Compound  Symmetry  Case  Theory  Result
ordered In0.25Ga0.75Se  -  two-dimensional (2D) nanosheet  DFT-r2SCAN  unit cell dimension a 3.829 Å; b lattice parameter 6.651 Å; thickness d from the bottommost to the topmost atom 5.035 Å
AlIn2NiIr2Ti3  -  (010) thin film, ca. 13 Å thick, in the ordered crystal's own setting  DFT-PBEsol  unit cell dimension a 3.031 Å; b lattice parameter 7.332 Å; ⟨d_NN⟩ 2.534 Å; thickness d from the bottommost to the topmost atom 10.65 Å
Mg7Sn  I4/mmm  -  DFT-r2SCAN  unit cell dimension a 4.453 Å; lattice constant c 18.17 Å
Al3Ni2Y  P6/mmm  Si replacing Al (Si_Al) (site 1 of 2), 1-in-18 replacement  DFT-r2SCAN  unit cell dimension a 8.952 Å; lattice constant c 4.037 Å; average of the 8 shortest interatomic distances from the doping site 2.565 Å; per-atom volume change ΔV/V_0 -0.707 %